DFT results

SiHN(C(CH3)(NCH3))(CH3) on Rh(111) by optB88-vdW//rev-vdW-DF2 (remark: the same calculation in rev-vdW-DF2 missed its lab check; some starts fell apart, so it may be short-lived) => E_f (vs. CH4(g), NH3(g), SiH4(g), H2(g)) 1.21 eV
amorphous In-Ga-Zn-O (In:Ga:Zn = 1:3:6), Ga atom (neighbours O at 1.82, 1.83, 1.90 and 1.91 Å; nearest metal Zn at 2.70 Å; 5.14 Å from the defect) at an O vacancy (charge +1; the missing O was bonded to 1 In and 2 Zn; nearest metals In at 2.0 Å, Zn at 2.5 Å, Zn at 2.9 Å, Zn at 2.9 Å and Zn at 3.0 Å) by r2SCAN meta-GGA (remark: not checked against measurements; a learned potential made the glass; it may ionize in a larger cell; this method's Ga and In couplings were 30 to 70% too small in two measured radicals; the isotropic part lacks core polarization; this form is never the stable one in HSE06) => ⁶⁹Ga isotropic hyperfine coupling constant 52.8 MHz, ⁶⁹Ga hyperfine tensor eigenvalue closest to zero 50.7 MHz, ⁶⁹Ga HFC tensor principal value of intermediate magnitude 51.2 MHz, largest-magnitude ⁶⁹Ga A-tensor principal component 56.7 MHz
gas-phase electron-impact dissociative ionization e + Mo(CO)3(PF3) → Mo(CO)2(PF3)⁺ + CO + 2e by ωB97M-V//ωB97X-D3(BJ) (remark: not checked against measurements; far from the other functionals) => thermodynamic energy threshold E_thr at 0 K 9.24 eV
Si3N4 (space group P63/m), β-Si3N4-type structure, in tension along [0001], other stresses relaxed by r2SCAN meta-GGA => minimum acoustic wave modulus ρv_min² (20% strain in tension) 38.4 GPa
isolated He⁰–V⁰ atom pair, lowest state found, head-on (180° c.m. scattering), c.m. energies by scalar-relativistic r2SCAN (remark: not checked against measurements; r2SCAN's free V atom has a configuration that isn't the lowest in CCSD(T)) => classical turning point at 1 eV 1.519 Å, classical turning point at 3 eV 1.299 Å, classical turning point at 10 eV 1.053 Å, classical turning point at 30 eV 0.806 Å, classical turning point at 100 eV 0.546 Å
reaction Co(CH3CH(CH3)NCHCHNC(CH3)CH3)(iPr-dad)* → Co(iPr-dad)* + CH3CH(CH3)NCHCHNC(CH3)CH3* on Al/Co-terminated CoAl(110), iPr-dad: 1,4-diisopropyl-1,4-diazabutadiene by rev-vdW-DF2 (remark: this method missed its lab check; the program warned about an electronic state; the barrier may be far too high, as the path may not begin at the reactant's lowest pose) => activation barrier relative to the adsorbed reactant 1.46 eV
amorphous HfO2 surface with OH at an areal density of 6.7 nm⁻², C atom (bonded to H, N and 2 C; one of 2 alike) of intact adsorbed SiH3(NiPr2), adsorbed at an areal density of 0.84/nm² by HSE06 ΔSCF on r2SCAN+rVV10 geometries (remark: its lab check passed, but had no case like this; one small patch, and a learned potential made the glass) => BE(C 1s) relative to E_vac of the surface prior to adsorption (single-line experimental calibration) 290.61 eV
gas-phase dissociative ionization e⁻ + Ga(OEt)2 → Ga(OEt)⁺ + OEt + 2 e⁻ by r2SCAN-D4//ωB97X-D3(BJ) (remark: not checked against measurements; a structure keeps a stray imaginary mode) => thermodynamic energy threshold E_thr at 0 K 10.35 eV